Simulation summary

Ti-W compound TiW [P2_1/m] by r2SCAN meta-GGA => DOS at E_F with SOC 0.95 per eV per atom, E_coh with spin-orbit coupling 6.12 eV/atom
KOsH2Cl8 [P-1] by r2SCAN+rVV10 => absolute value of the nuclear quadrupole coupling constant of hydrogen 0.142 MHz, highest H NQR frequency 0.107 MHz
V-Mo-Ir-Pt compound VMoIrPt [Pmmm] by r2SCAN meta-GGA => unscreened Drude plasma frequency ħω_p 6.13 eV, lowest plasmon energy ħω_pl 12.95 eV, solar absorptance of an opaque sample 35 %, luminous transmittance of a 10 nm thick film 10 %, spectral extent of optical hyperbolicity 0.00 eV, average imaginary part of the interband relative permittivity (800–2500 nm) 38
InGeIrO6 [P-31c] by r2SCAN meta-GGA => mean atomic volume 11 Å³/atom
Zr4InSiC2 [P-6m2] by r2SCAN meta-GGA => absorptive part of the interband relative permittivity at 0.5 eV 41, absorptive part of the interband relative permittivity at 0.75 eV 29, absorptive part of the interband relative permittivity at 1 eV 33, absorptive part of the interband relative permittivity at 1.25 eV 26, absorptive part of the interband relative permittivity at 1.5 eV 22, absorptive part of the interband relative permittivity at 2 eV 17
Ca2MnRhO6 [P21/m] by r2SCAN+U => worst-axis ρ_0λ 79.6 ×10⁻¹⁶ Ω m², current spin polarization 100 %
Sc-Co-Al compound Sc12Co6Al [Im-3] by r2SCAN meta-GGA => B_0 75 GPa
cadmium gallium selenide Cd5Ga2Se8 [I-4m2] by r2SCAN+rVV10 => energy above the ground-state hull 25 meV atom⁻¹, cohesive energy E_c 2.99 eV/atom, ρ_calc 5.48 g/cm^3